Computed values

## isolated Zn adatom on single-layer MoS2
transition-state theory on rev-vdW-DF2 with r²SCAN+rVV10's prefactor results
remark: the same calculation in r2SCAN+rVV10 missed its lab check on barriers; only a scale, as the barrier is under 3 kT
rate per path of hopping in the easiest direction (25 °C): 4.9e+11 s⁻¹
rate per path of hopping in the easiest direction (100 °C): 5.3e+11 s⁻¹
rate per path of hopping in the easiest direction (250 °C): 5.8e+11 s⁻¹
rate per path of hopping in the easiest direction (400 °C): 6.1e+11 s⁻¹

## gas-phase dissociative ionization e⁻ + TaF4(OSiMe3) → TaF3(OSiMe3) + F⁺ + 2 e⁻
r²SCAN-D4//ωB97X-D3(BJ) results
remark: not checked against measurements
thermochemical threshold energy at 0 K: 23.73 eV

## B-Ta2O5, W_i
hybrid DFT (HSE06) results
remark: a lower state may be missing; a further charge may be stable; this method missed its lab check
highest stable charge: 6 e
lowest stable charge: 0.00 e

## CH2C* → CH2* + C* on Ru(10-15)
optB88-vdW//rev-vdW-DF2 results
remark: not checked against measurements
reaction energy (each species adsorbed separately): 0.35 eV

## InGaZnO4 (amorphous, low density, 4.75 g/cm³), Ga atom (bonded to 4 O at 1.81 to 1.89 Å) (the higher in coupling of 2 such), sample 7, generated by quenching, no defect introduced
DFT (r2SCAN) results
remark: such values missed their lab check; a learned potential made the glass; the sign means little, as η is near 1
quadrupole coupling C_Q of ⁷¹Ga: 17.1 MHz
field-gradient asymmetry η: 0.97

## 4H-SiC, Va_Si-F_C complex, 4H polytype, charge -2, spin 1/2, on the hexagonal site of Si and the quasi-cubic site of C, about C1 symmetry, nucleus: Si with 4 C at 1.83 to 1.92 Å, 1.83 Å from the atom with the most spin
hybrid DFT (HSE06) results
remark: the isotropic part lacks core polarization
isotropic ²⁹Si hyperfine coupling a: 31.5 MHz
axial ²⁹Si hyperfine coupling b (A∥ = a + 2b): 0.92 MHz

## zinc-blende SiGe, Cr_Si, ordered alloy, total magnetic moment 2 μB for q = 0 and 3 μB for q = -1
hybrid DFT (HSE06) results
remark: may be a broken-symmetry spin state; such values missed their lab check
emission width at 0 K (electron capture at charge 0): 0.09 eV
emission width at 0 K (hole capture at charge -1): 0.10 eV

## monoclinic HfO2, Ag_i, μ_tot(q = +3) = 0 μB, μ_tot(q = +2) = 1 μB
DFT (r2SCAN) results
remark: such values missed their lab check
emission width at 0 K (electron capture at charge +3): 0.57 eV